crystal; functional; remark; 0 K thermochemical threshold energy [eV]
gas-phase dissociative ionization e⁻ + WO2(OMe) → WO(OMe)⁺ + O + 2 e⁻; ωB97M-V//ωB97X-D3(BJ); "not checked against measurements; a ground state's spin is unsure"; 14.88